DFT results

## P at the Σ9 symmetric tilt GB in fcc Cu with boundary plane (114) and tilt axis [1-10], solute coverage of 0.92 nm⁻²
RPBE results
remark: the same calculation in r2SCAN missed its lab check; a lower structure may exist
ΔE_seg of the lowest-energy segregation site vs. the most stable bulk Cu site (negative = favourable): -0.32 eV

## Zr diffusion along the coincidence interface of Cu(111) with N-terminated WC-type TaN(0001), 4:3 surface unit cells, twist angle 30°, in-plane strain in TaN of -0.6% and -0.6%
RPBE results
remark: the same calculation in r2SCAN missed its lab check; an idealized interface
segregation energy referenced to the solute's lowest-energy site in bulk Cu (negative values favor segregation): -3.18 eV

## H diffusion along the coincidence interface of Cu(111) with C-terminated 3C-SiC(-1-1-1), 13:9 surface unit cells, twist angle 13.9°, in-plane strain in SiC of -1.4% and -1.4%
RPBE results
remark: the same calculation in r2SCAN missed its lab check; an idealized interface
segregation energy referenced to the solute's lowest-energy site in bulk Cu (negative values favor segregation): -0.60 eV